Computed values

Ba2Bi3(010) surface (Immm), t_film = 11.7 Å | GGA-PBEsol | mean distance to the nearest neighbour 3.291 Å | distance between the film's outermost nuclei 10.71 Å | shortest distance between two atoms 3.016 Å
L10 PtZn(110) surface, t_film = 10.2 Å | GGA-PBE | mean distance to the nearest neighbour 2.666 Å | distance between the film's outermost nuclei 8.343 Å | shortest distance between two atoms 2.622 Å
VWSi4(100) surface (Cmmm), t_film = 11.2 Å | r²SCAN | mean distance to the nearest neighbour 2.524 Å | distance between the film's outermost nuclei 9.097 Å | shortest distance between two atoms 2.455 Å
HgMg4Te5(100) surface (I-4), t_film = 15.3 Å | r²SCAN | mean distance to the nearest neighbour 2.734 Å | distance between the film's outermost nuclei 15.49 Å | shortest distance between two atoms 2.643 Å
TiSe (Pnma), (001) surface, 9.3 Å film | GGA-PBEsol | mean distance to the nearest neighbour 2.496 Å | distance between the film's outermost nuclei 8.240 Å | shortest distance between two atoms 2.447 Å
Pt2InAs(100) surface (Pmn21), t_film = 3.7 Å | DFT-LDA | mean distance to the nearest neighbour 2.501 Å | distance between the film's outermost nuclei 2.876 Å | shortest distance between two atoms 2.445 Å
In2AuSb3(010) surface (Imm2), t_film = 7.0 Å | GGA-PBEsol | mean distance to the nearest neighbour 2.753 Å | distance between the film's outermost nuclei 5.170 Å | shortest distance between two atoms 2.697 Å
ullmannite nickel antimonide sulfide(001) surface, t_film = 5.9 Å | r²SCAN | mean distance to the nearest neighbour 2.342 Å | distance between the film's outermost nuclei 4.485 Å | shortest distance between two atoms 2.218 Å
ZrOs(110) surface (Pm-3m), t_film = 11.6 Å | GGA-PBE | mean distance to the nearest neighbour 2.781 Å | distance between the film's outermost nuclei 9.363 Å | shortest distance between two atoms 2.687 Å
MoGeSi(100) surface (I4mm), t_film = 6.6 Å | GGA-PBE | mean distance to the nearest neighbour 2.579 Å | distance between the film's outermost nuclei 5.091 Å | shortest distance between two atoms 2.530 Å
LiBC5, (010) surface slab, approximately 12 Å in thickness, {10-10}-oriented in the parent hexagonal frame, silicon in place of the outermost carbon | GGA-PBE | mean distance to the nearest neighbour 1.596 Å | height between the outermost atoms 12.02 Å | distance from a replaced site to the nearest atom of the rest of the film 1.712 Å
AuCu3O2(0001) surface (R-3m), t_film = 5.8 Å | GGA-PBEsol | mean distance to the nearest neighbour 1.900 Å | distance between the film's outermost nuclei 4.603 Å | shortest distance between two atoms 1.800 Å
low-cristobalite gallium(III) phosphate(110) surface, t_film = 4.8 Å | DFT-LDA | mean distance to the nearest neighbour 1.588 Å | distance between the film's outermost nuclei 2.439 Å | shortest distance between two atoms 1.532 Å
Ga3Al2P5(010) surface (Cm), t_film = 3.8 Å | DFT-LDA | mean distance to the nearest neighbour 2.267 Å | distance between the film's outermost nuclei 2.386 Å | shortest distance between two atoms 2.260 Å
Pd (Fm-3m), (111) surface, 18.2 Å film | GGA-PBE | mean distance to the nearest neighbour 2.784 Å | distance between the film's outermost nuclei 15.94 Å | shortest distance between two atoms 2.783 Å
CsCl-type LiPd(110) surface, t_film = 8.3 Å | GGA-PBEsol | mean distance to the nearest neighbour 2.529 Å | distance between the film's outermost nuclei 6.818 Å | shortest distance between two atoms 2.496 Å
CdZnSb4(110) surface (F222), t_film = 4.6 Å | GGA-PBE | mean distance to the nearest neighbour 2.775 Å | distance between the film's outermost nuclei 3.270 Å | shortest distance between two atoms 2.708 Å
β-NaFeO2-type magnesium silicon nitride(100) surface, t_film = 13.3 Å | GGA-PBE | mean distance to the nearest neighbour 1.804 Å | distance between the film's outermost nuclei 11.73 Å | shortest distance between two atoms 1.656 Å
AgAl(11-20) surface (P-6m2), t_film = 7.3 Å | GGA-PBEsol | mean distance to the nearest neighbour 2.671 Å | distance between the film's outermost nuclei 5.722 Å | shortest distance between two atoms 2.643 Å
Si3CGe2(100) surface (Imm2), t_film = 7.3 Å | GGA-PBE | mean distance to the nearest neighbour 2.041 Å | distance between the film's outermost nuclei 6.198 Å | shortest distance between two atoms 1.803 Å
In3P2As(11-20) surface (P3m1), t_film = 8.3 Å | DFT-LDA | mean distance to the nearest neighbour 2.521 Å | distance between the film's outermost nuclei 7.020 Å | shortest distance between two atoms 2.494 Å
SnPb2CGe2(100) surface (I-4m2), t_film = 4.2 Å | GGA-PBEsol | mean distance to the nearest neighbour 2.416 Å | distance between the film's outermost nuclei 4.567 Å | shortest distance between two atoms 2.150 Å
MgZn3O4(11-20) surface (P3m1), t_film = 4.9 Å | GGA-PBE | mean distance to the nearest neighbour 1.922 Å | distance between the film's outermost nuclei 3.325 Å | shortest distance between two atoms 1.876 Å
alpha-Ga2O3 (R-3c), (0001) surface, 4.5 Å film | r²SCAN | mean distance to the nearest neighbour 1.825 Å | distance between the film's outermost nuclei 2.831 Å | shortest distance between two atoms 1.788 Å
B20 ruthenium monosilicide(001) surface, t_film = 7.0 Å | GGA-PBEsol | mean distance to the nearest neighbour 2.412 Å | distance between the film's outermost nuclei 5.434 Å | shortest distance between two atoms 2.402 Å
ferrite (elemental iron), (110)-oriented surface, t_film = 16.0 Å | GGA-PBE | mean distance to the nearest neighbour 2.456 Å | distance between the film's outermost nuclei 14.05 Å | shortest distance between two atoms 2.452 Å
anti-Ruddlesden–Popper Ca4Bi2O(100) surface, t_film = 4.7 Å | r²SCAN | mean distance to the nearest neighbour 2.664 Å | distance between the film's outermost nuclei 3.387 Å | shortest distance between two atoms 2.372 Å
ScInGaN3(11-20) surface (P3m1), t_film = 6.3 Å | GGA-PBEsol | mean distance to the nearest neighbour 2.035 Å | distance between the film's outermost nuclei 4.934 Å | shortest distance between two atoms 1.908 Å
Hf2ZrSe3Te3 (Cm), 2D sheet, 1 ML | PBE+D3(BJ) | mean distance to the nearest neighbour 2.738 Å | height between the outermost atoms 3.726 Å | lattice constant a 3.816 Å | lattice constant b 19.88 Å
SiGeO4(100) surface (Cmmm), t_film = 9.2 Å | GGA-PBE | mean distance to the nearest neighbour 1.784 Å | distance between the film's outermost nuclei 8.651 Å | shortest distance between two atoms 1.707 Å
Ga3AlAs4 (R3m), (11-20) surface, 10.0 Å film | GGA-PBEsol | mean distance to the nearest neighbour 2.436 Å | distance between the film's outermost nuclei 8.490 Å | shortest distance between two atoms 2.416 Å
monoclinic GaAlO3(001) surface, t_film = 16.7 Å | GGA-PBEsol | mean distance to the nearest neighbour 1.796 Å | distance between the film's outermost nuclei 15.66 Å | shortest distance between two atoms 1.739 Å